revTPSS predicts that a 2D sheet of moly disulfide has an average electron effective mass of 0.47 mₑ.
PBEsol gives monoclinic Al3In3P4As2 (space group Cm) an average electron effective mass of 0.09 mₑ.
PBEsol predicts that trigonal GaCoNa2O4 (space group P-3m1) has an average electron effective mass of 1.94 mₑ.
PBEsol predicts that orthorhombic Cd4Zn2SeTe5 (space group Pmm2) (+0.8% biaxial strain parallel to (010)) has an average electron effective mass of 0.06 mₑ.
PBE gives rhombohedral YScO3 (space group R3c) (remark: doubtful) an average electron effective mass of 2.10 mₑ.
PBE gives tetragonal SnZrBa2O6 (space group P4/mmm) an average electron effective mass of 0.31 mₑ.
PBE gives Lu3NbO7 (space group Cmcm) (remark: doubtful) an average electron effective mass of 1.71 mₑ.
r²SCAN gives trigonal lanthanum scandium oxide (space group P3m1) (at 8 gigapascals) an average electron effective mass of 1.06 mₑ.
PBE predicts that orthorhombic Ga3InSc2N6 (space group Amm2) has an average electron effective mass of 0.13 mₑ.
r²SCAN predicts that tetragonal La2Li2Si3O10 (space group I4/mmm) has an average electron effective mass of 1.20 mₑ.
revTPSS predicts that Ga4SiO8 (space group C2/m) (at 1.5 GPa) has an average electron effective mass of 0.29 mₑ.
mBJ predicts that orthorhombic Ge2ZrHfO6 (space group Pmm2) has an average electron effective mass of 0.52 mₑ.